Calculated properties

[LAK on r2SCAN geometries] amorphous InGaZnO4 cooled from the melt at 270 K/ps, O atom (bonded to 3 In and 1 Ga; 3.98 Å from the defect) at an O vacancy (charge +2; the missing O was bonded to 2 In and 2 Zn; nearest metals In at 2.2 Å, In at 2.4 Å, Zn at 2.7 Å, Zn at 2.9 Å and Zn at 3.1 Å) (remark: such values missed their lab check; a learned potential made the glass): quadrupole coupling C_Q of ¹⁷O = 2.39 MHz